Simulation summary

Calculations on a-Hf24Al7.9Ta2.4O65.8 with r2SCAN+rVV10 (remark: a learned potential made the glass; this method failed its lab check; its conductivities tend to be low) yield an Allen–Feldman (AF) thermal conductivity at T = 300 K of 0.817 W/(m·K) and an α(300 K) of 0.329 mm²/s.